compound; symmetry; system; functional; remark; result; lab value
C12H16CaK2N12O16; C2/m; calcium-on-potassium antisite defect; r2SCAN+rVV10 with HSE06 band edges; further charges may be stable; "unpaired electrons (charge +1) 0.00; unpaired electrons (charge 0) 1"; -
MoNbTa2B4 (100); Amm2; TaB termination above MoB and, on the other side, NbB termination above TaB; r²SCAN; -; "mean surface energy 3.48 J/m²; mean tensile surface stress averaged over directions 3.7 N/m"; -
β′-MoO3 (010); -; 2 O termination above Mo2O3, from the bulk band edges; HSE06; -; electron affinity 5.90 eV; MoO3 (Pnma): electron affinity 6.4 eV
BaNiCuAs2; I-4m2; (001) surface, ending in half a plane of Ba over As; r²SCAN; -; tensile surface stress averaged over directions 0.5 N/m; -
Zr2Te; C2/m; (20-1) surface, ending in Te over Zr and Zr; r2SCAN+rVV10; -; outer atoms move out from slab middle (Te) 0.24 Å; -
B6P; R-3m; sulfur substitutional on phosphorus; r2SCAN with HSE06 band edges; -; "unpaired electrons (charge +1) 0.00; unpaired electrons (charge 0) 1; unpaired electrons (charge -1) 0.00"; -
PdTiO4; I41md; interstitial Pd; r2SCAN with HSE06 band edges; further charges may be stable; "zero phonon line (hole capture at charge +3) 1.44 eV; relaxation energy (hole capture at charge +3) 0.46 eV; mean phonon energy (hole capture at charge +3) 52 meV; lower bound on the Huang Rhys factor (hole capture at charge +3) 8.8; classical barrier to nonradiative capture (hole capture at charge +3) 0.53 eV; emission peak if radiative (hole capture at charge +3) 0.98 eV"; -
SiSe2; I-42d; Se on Si's site; r2SCAN+rVV10 with HSE06 band edges; -; "zero phonon line (hole capture at charge -1) 1.80 eV; relaxation energy (hole capture at charge -1) 0.52 eV; mean phonon energy (hole capture at charge -1) 21 meV; lower bound on the Huang Rhys factor (hole capture at charge -1) 24.5; classical barrier to nonradiative capture (hole capture at charge -1) 0.79 eV; emission peak if radiative (hole capture at charge -1) 1.28 eV"; -
CsSbH2Cl8; P-1; antimony interstitial; r2SCAN+rVV10 with HSE06 band edges; further charges may be stable; emission width at 300 K (hole capture at charge 0) 0.47 eV; -
ReLi5O6; C2/m; lithium interstitial; r2SCAN with HSE06 band edges; further charges may be stable; "unpaired electrons (charge +1) 0.00; unpaired electrons (charge 0) 1"; -
zinc-blende SiGe; -; pair made of a hydrogen interstitial and a phosphorus substitutional on silicon, atomically ordered alloy; HSE06; P_Si(+1) can rearrange into a lower defect; "binding energy (positive if they attract) (Fermi level at mid-gap) 0.43 eV; binding energy (positive if they attract) (Fermi level at the conduction band's bottom) 0.43 eV; binding energy (positive if they attract) (between neutral defects) 1.34 eV"; -
Y3Rh; Pnma; dilute Cr solute; r²SCAN; it replaces Rh; "heat of solution at saturation 0.67 eV; change of volume 8.7 Å³ per solute atom; solute moment -3.8 μB"; -